First-principles data

r2SCAN run on La2NiS (#63) finished: free-carrier plasma energy without interband screening = 3.11 eV, lowest of the three principal unscreened plasma energies = 1.73 eV, position of the lowest plasmon resonance = 11.90 eV, −ε1/ε2 at 633 nm = 0.36, solar-weighted absorptance of an optically thick sample = 44 %, luminous transmittance of a 10 nm thick film = 42 %
r2SCAN+rVV10 run on Pt2Te3 (#166) finished: free-carrier plasma energy without interband screening = 3.59 eV, lowest of the three principal unscreened plasma energies = 2.32 eV, position of the lowest plasmon resonance = 19.51 eV, −ε1/ε2 at 633 nm = 0.31, solar-weighted absorptance of an optically thick sample = 35 %, luminous transmittance of a 10 nm thick film = 20 %
r2SCAN run on Fe2NbGa (#123) finished: free-carrier plasma energy without interband screening = 2.56 eV, lowest of the three principal unscreened plasma energies = 2.23 eV, position of the lowest plasmon resonance = 19.73 eV, solar-weighted absorptance of an optically thick sample = 41 %, luminous transmittance of a 10 nm thick film = 14 %, width of the energy range where the principal components of Re ε differ in sign = 0.00 eV
r2SCAN run on BaRhPt2Ga4 (R-3m) finished: free-carrier plasma energy without interband screening = 4.52 eV, lowest of the three principal unscreened plasma energies = 2.30 eV, position of the lowest plasmon resonance = 12.85 eV, −ε1/ε2 at 633 nm = 0.18, solar-weighted absorptance of an optically thick sample = 45 %, luminous transmittance of a 10 nm thick film = 34 %
r2SCAN run on NbPd2Cu2 (#12) finished: free-carrier plasma energy without interband screening = 3.47 eV, lowest of the three principal unscreened plasma energies = 2.32 eV, position of the lowest plasmon resonance = 11.84 eV, solar-weighted absorptance of an optically thick sample = 43 %, luminous transmittance of a 10 nm thick film = 19 %, width of the energy range where the principal components of Re ε differ in sign = 0.00 eV
r2SCAN run on La2Rh5Zn12 (#166) finished: free-carrier plasma energy without interband screening = 2.72 eV, position of the lowest plasmon resonance = 12.46 eV, −ε1/ε2 at 633 nm = 0.34, solar-weighted absorptance of an optically thick sample = 38 %, luminous transmittance of a 10 nm thick film = 25 %, width of the energy range where the principal components of Re ε differ in sign = 0.00 eV
r2SCAN run on SrNiSn2 (Cmcm) finished: free-carrier plasma energy without interband screening = 4.38 eV, lowest of the three principal unscreened plasma energies = 3.84 eV, position of the lowest plasmon resonance = 12.47 eV, solar-weighted absorptance of an optically thick sample = 47 %, luminous transmittance of a 10 nm thick film = 37 %, width of the energy range where the principal components of Re ε differ in sign = 0.00 eV
r2SCAN run on CaPtIn2 (#63) finished: free-carrier plasma energy without interband screening = 4.91 eV, lowest of the three principal unscreened plasma energies = 3.92 eV, position of the lowest plasmon resonance = 12.05 eV, −ε1/ε2 at 633 nm = 0.17, solar-weighted absorptance of an optically thick sample = 41 %, luminous transmittance of a 10 nm thick film = 29 %
r2SCAN run on YSc2MgGa4 (#166) finished: free-carrier plasma energy without interband screening = 4.50 eV, lowest of the three principal unscreened plasma energies = 4.36 eV, position of the lowest plasmon resonance = 13.88 eV, −ε1/ε2 at 633 nm = 0.14, solar-weighted absorptance of an optically thick sample = 38 %, luminous transmittance of a 10 nm thick film = 19 %
r2SCAN run on VMoGaC (#164) finished: free-carrier plasma energy without interband screening = 4.16 eV, lowest of the three principal unscreened plasma energies = 1.99 eV, position of the lowest plasmon resonance = 20.91 eV, solar-weighted absorptance of an optically thick sample = 46 %, luminous transmittance of a 10 nm thick film = 24 %, width of the energy range where the principal components of Re ε differ in sign = 0.00 eV
r2SCAN run on BaPd4Si2 (#136) finished: free-carrier plasma energy without interband screening = 3.92 eV, lowest of the three principal unscreened plasma energies = 3.39 eV, position of the lowest plasmon resonance = 15.29 eV, −ε1/ε2 at 633 nm = 0.38, solar-weighted absorptance of an optically thick sample = 41 %, luminous transmittance of a 10 nm thick film = 33 %
r2SCAN run on Sc6GeP2S3 (C2/m) finished: free-carrier plasma energy without interband screening = 4.27 eV, lowest of the three principal unscreened plasma energies = 4.09 eV, position of the lowest plasmon resonance = 18.28 eV, solar-weighted absorptance of an optically thick sample = 59 %, luminous transmittance of a 10 nm thick film = 43 %, width of the energy range where the principal components of Re ε differ in sign = 0.00 eV